First-principles data

When a neutral In monovacancy (V_In) (site 3 of 5) in Ca3MgIn12 (P4/mmm) (32-atom cell) is calculated with HSE06 hybrid DFT, the density of states within about 0.4 eV of the Fermi level is 0.413 states/eV per atom.

When C replacing O (C_O) (site 8 of 9) in Magnéli phase Ti5O9 (1 in 18) is calculated with r2SCAN+D3(BJ), the density of states within about 0.4 eV of the Fermi level is 0.406 states/eV per atom, the spin polarisation near the Fermi level is 44.83 %, the net spin moment of the cell is 1.991 μB and the largest spin moment on one atom is 0.254 μB.